[RPBE on rescaled r²SCAN geometries] Ru (P63/mmc), Al-P pair (Al on Ru's site and P on Ru's site), 96-site supercell, 2.95 Å apart, on lattice sites 2.71 Å apart, sharing 3 host neighbours (remark: the same calculation in r2SCAN missed its lab check on indium's pairs in Cu and Ag; the interaction reaches far, so further shells and periodic images may matter; may not be converged with the k-mesh): E_bind (> 0 attractive, < 0 repulsive) = 0.005 eV
[HSE06-D3(BJ) on r²SCAN+rVV10 geometries] one Cl atom on free-standing graphene with a divacancy whose 4 rim atoms are replaced by O (remark: barely checked against measurements): BE at the most stable site (vs. gas-phase atom, positive if bound) = 1.55 eV, E(adsorbed) − E(sheet) − ½E(Cl2), deepest site = -0.23 eV, energy relative to an adatom on the pristine sheet, at its deepest site = -0.87 eV
[PBEsol on rescaled r²SCAN geometries] Cu (copper) (Fm-3m), pair of substitutional Zr and Cl atoms on the Cu sublattice, supercell of 108 sites, pair distance 2.56 Å, ideal sites 2.53 Å apart, 2 shared host neighbours (remark: the same calculation in r2SCAN missed its lab check on indium's pairs in Cu and Ag): E_bind (> 0 attractive, < 0 repulsive) = 0.336 eV
[rev-vdW-DF2 on r²SCAN+rVV10 geometries] one Mn adatom on freestanding intact graphene with the in-plane lattice expanded by 2% biaxially (remark: the same calculation in r2SCAN+rVV10 missed its lab check; may not be converged): binding strength at the deepest site, measured from the isolated atom (positive if bound) = 0.33 eV, transition-state energy for penetration relative to the free atom = 6.55 eV
[PBEsol on rescaled r²SCAN geometries] Mo (Im-3m), Ta-C pair (Ta on Mo's site and interstitial C), 108-site supercell (remark: not checked against measurements): maximum binding energy among the configurations examined (attraction positive) = 0.141 eV
[HSE06-D3(BJ) on r²SCAN+rVV10 geometries] one H atom on freestanding graphene with a di-vacancy (remark: barely checked against measurements): BE at the most stable site (vs. gas-phase atom, positive if bound) = 2.66 eV
[r²SCAN] Rh (Fm-3m), C-O pair (interstitial C and interstitial O), 108-site supercell (remark: not checked against measurements; may not be converged with the cell's size): maximum binding energy among the configurations examined (attraction positive) = 0.023 eV
[rev-vdW-DF2 on r²SCAN+rVV10 geometries] one Pb atom on a substrate-free 1H-MoTe2 single layer with an isolated Te vacancy in the upper atomic plane of Te (remark: the same calculation in r2SCAN+rVV10 missed its lab check): binding strength at the deepest site, measured from the isolated atom (positive if bound) = 3.53 eV, transition-state energy for penetration relative to the free atom = 0.57 eV, energy at the most stable site relative to an adatom on the pristine sheet = -2.38 eV, energy change from an adatom on the pristine sheet to the transition state for crossing the sheet = 1.71 eV